Crystal	Space group	System	Functional	Remark	Result
ZnGa₂Te₄	P-42m	positive charge carriers (holes)	HSE06+SOC	-	maximum S²σ/τ at 600 K for abs(S) ≥ 100 μV/K 22 ×10¹⁰ W/(m K² s)
Ba₂MnHfSe₅	Cmc2₁	at 300 kelvin	r2SCAN+rVV10	-	size of cubic forces relative to harmonic forces in per cent for classical thermal motion 20; percent 4-phonon contribution to τ⁻¹ of heat-carrying phonons 9; coherence contribution to lattice thermal conductivity in percent 12
NiPd₂Te₂	Ibam	-	r2SCAN	-	cell volume per atom 18.7 Å³/atom
Sr₂MgBi₂	Cmc2₁	-	r2SCAN	signs depend on the cell's orientation	NLO coefficient d33 -25.4 pm/V; NLO coefficient d32 -21.2 pm/V; NLO coefficient d31 6.87 pm/V
monocelsian (BaAl₂Si₂O₈)	-	-	r2SCAN	-	rms vibrational amplitude of barium along a single axis at T = 0 K 0.040 Å; rms vibrational amplitude of aluminum along a single axis at T = 0 K 0.044 Å; rms vibrational amplitude of silicon along a single axis at T = 0 K 0.042 Å; rms vibrational amplitude of oxygen along a single axis at T = 0 K 0.061 Å
GeSiS₃	P2₁/c	-	r2SCAN+rVV10	-	dω/dP of the highest-frequency phonon 0.4 cm-1/GPa; mode Grüneisen parameter of the highest-frequency phonon 0.01; minimum mode Grüneisen parameter γ_min (ω ≥ 50 cm-1) -0.55; K 18 GPa
chalcopyrite BeSiAs₂	-	electrons in the conduction band	r2SCAN+SOC	-	maximum power factor divided by relaxation time at room temperature 12 ×10¹⁰ W/(m K² s); maximum power factor divided by relaxation time at 600 K 36 ×10¹⁰ W/(m K² s); maximum power factor divided by relaxation time at 900 K 69 ×10¹⁰ W/(m K² s)
BaSr₂Mn₂Si₄O₁₄	C2	-	r2SCAN+U and HSE06	-	elastic constant C44 57.7 GPa; elastic constant C55 59.5 GPa; elastic constant C66 15.8 GPa; elastic constant C15 -2.9 GPa; elastic constant C25 -5.8 GPa; elastic constant C35 -1.0 GPa